Simulation summary

DFT-r2SCAN gives AlGaSc2N4 (space group #12) (pressurized to 8 GPa) a cell length a of 9.932 angstrom, a unit-cell edge length b of 3.047 angstrom, a c of 5.278 angstrom, a theoretical density of 5.128 g/cc, an average nearest-neighbour interatomic distance of 2.104 angstrom and a d_min(Ga–first shell) of 2.121 angstrom.
DFT-r2SCAN gives rhombohedral aluminum carbide (space group #166) a cell length a of 3.334 angstrom, a c of 24.93 angstrom, a theoretical density of 2.988 g/cc, an average nearest-neighbour interatomic distance of 1.961 angstrom, a d_min(C–first shell) of 1.914 angstrom and a longest C–neighbour distance in the first coordination sphere of 2.166 angstrom. In experiments on it, a = 3.33, c = 24.98 Å (D7_1 type) and the density is 2.95 g/cm³ (D71).